First-principles data

amorphous mixed oxide of indium, gallium and zinc in the atomic proportions 2:1:1, Ga atom (neighbours O at 1.82, 1.82 and 1.94 Å; H at 1.63 Å; nearest metal In at 3.10 Å; 1.63 Å from the defect) at an O vacancy holding one H (charge +1; as H on metal; the missing O was bonded to 1 In and 2 Ga; nearest metals Ga at 1.7 Å, Ga at 2.2 Å, In at 2.3 Å, In at 3.0 Å and Zn at 3.4 Å)
functional: r2SCAN ΔSCF
remark: not checked against measurements; a learned potential made the glass; without the cell's charged background, about 0.2 eV higher per unit of positive charge
core-level Ga 2p binding-energy shift (relative to its element's mean in the defect-free film): -0.05 eV

gallium zinc oxide (amorphous, 5 Ga per 1 Zn), Ga atom (neighbours O at 1.83, 1.84, 1.84 and 1.92 Å; nearest metal Ga at 2.81 Å; 3.63 Å from the defect) at interstitial H (charge +1; as a hydroxyl; nearest metals Ga at 2.3 Å, Ga at 2.4 Å, Ga at 2.7 Å, Ga at 2.9 Å and Ga at 3.0 Å)
functional: r2SCAN ΔSCF
remark: not checked against measurements; a learned potential made the glass; without the cell's charged background, about 0.2 eV higher per unit of positive charge
core-level Ga 2p binding-energy shift (relative to its element's mean in the defect-free film): -0.23 eV

amorphous In-Ga oxide (In:Ga = 1:1), Ga atom (with a share of the trapped electrons; neighbours O at 1.91, 1.92 and 1.94 Å; nearest metal In at 2.69 Å; 1.72 Å from the defect) at an O vacancy holding one H (charge -1; as H on metal; the missing O was bonded to 3 In and 1 Ga; nearest metals In at 1.6 Å, Ga at 1.7 Å, In at 2.4 Å, In at 2.4 Å and Ga at 3.6 Å)
functional: r2SCAN ΔSCF
remark: not checked against measurements; a learned potential made the glass; metals trap two of the electrons, and in HSE06 such forms are almost never as stable as charge +1; without the cell's charged background, about 0.2 eV higher per unit of positive charge
core-level Ga 2p binding-energy shift (relative to its element's mean in the defect-free film): 0.18 eV

amorphous Al₂O₃ on the (2̄01) surface of β-Ga₂O₃, Ga atom (bonded to 5 O at 1.90 to 2.08 Å; 2.1 Å from the defect's centre; 7.0 Å into the β-Ga2O3 from the other interface) at an O vacancy (charge 0; 6.0 Å into the β-Ga2O3 from the interface) in a stack
functional: PBEsol ΔSCF on HSE06 geometries
remark: atoms' shifts narrowly missed their lab check; one small model of the interface; the glass has partly ordered
core-level Ga 2p binding-energy shift (relative to the mean line inside the β-Ga2O3 without the defect): -0.03 eV
initial-state part of the Ga 2p shift (relative to the mean line inside the β-Ga2O3 without the defect): 0.29 eV
final-state (screening) part of the Ga 2p shift (relative to the mean line inside the β-Ga2O3 without the defect): -0.32 eV

SiO2 on the polar faces of GaN, Ga atom (bonded to 1 O at 1.89 Å and 3 N at 1.91 to 2.00 Å; bonded to the added O; 1.3 Å into the GaN from the interface at the N face (000-1) of GaN) at an N dangling bond (backed by three Ga) with O in place of the N (charge 0; 1.0 Å into the GaN from the interface at the N face (000-1) of GaN) in a stack
functional: r2SCAN ΔSCF on HSE06 geometries
remark: atoms' shifts narrowly missed their lab check; one small model of the interface
core-level Ga 2p binding-energy shift (relative to the same atom without the defect): 0.22 eV

amorphous HfO2 on amorphous InGa3Zn2O8, Ga atom (bonded to 3 O at 1.81 to 1.91 Å and 1 Ga at 2.44 Å; 2.2 Å from the defect's centre; 6.6 Å into the amorphous InGa3Zn2O8 from the other interface) at an O vacancy with added 2 H (charge +2; 5.9 Å into the amorphous InGa3Zn2O8 from the interface) in a stack
functional: PBEsol ΔSCF on HSE06 geometries
remark: atoms' shifts narrowly missed their lab check; one small model of the interface; includes a wider rearrangement of the stack; atoms move off their sites; the passivant doesn't stay bonded at the defect
core-level Ga 2p binding-energy shift (relative to the mean line inside the amorphous InGa3Zn2O8 without the defect): -0.19 eV
initial-state part of the Ga 2p shift (relative to the mean line inside the amorphous InGa3Zn2O8 without the defect): 0.35 eV
final-state (screening) part of the Ga 2p shift (relative to the mean line inside the amorphous InGa3Zn2O8 without the defect): -0.54 eV

InGaZnO₄ with an amorphous structure, Ga atom (neighbours O at 1.86, 1.90 and 1.90 Å; H at 1.54 Å; nearest metal Ga at 3.16 Å; 1.54 Å from the defect) at an O vacancy with one H 2.3 Å away (charge -1; as H on metal; the missing O was bonded to 1 In and 2 Ga; the metals nearest to the vacant site are Ga at 1.5 Å, Zn at 1.6 Å, Zn at 2.3 Å, Ga at 2.5 Å and Ga at 3.0 Å)
functional: LAK ΔSCF on r2SCAN geometries
remark: not checked against measurements; a learned potential made the glass; metals trap two of the electrons, and in HSE06 such forms are almost never as stable as charge +1; without the cell's charged background, about 0.2 eV higher per unit of positive charge
core-level Ga 2p binding-energy shift (relative to its element's mean in the defect-free film): 0.16 eV

Al₂O₃/In₀.₅Ga₀.₅As(110) stack, Ga atom (bonded to 1 F at 2.02 Å and 3 As at 2.43 to 2.50 Å; bonded to the added F; 1.4 Å into the In0.5Ga0.5As from the interface) at a Ga dangling bond (backed by three As) with added F (charge 0; 0.6 Å into the In0.5Ga0.5As from the interface) in a stack
functional: PBEsol ΔSCF on HSE06 geometries
remark: atoms' shifts narrowly missed their lab check; one small model of the interface; the alloy is an ordered stand-in
core-level Ga 2p binding-energy shift (relative to the mean line inside the In0.5Ga0.5As without the defect): 0.30 eV
initial-state part of the Ga 2p shift (relative to the mean line inside the In0.5Ga0.5As without the defect): -0.02 eV
final-state (screening) part of the Ga 2p shift (relative to the mean line inside the In0.5Ga0.5As without the defect): 0.32 eV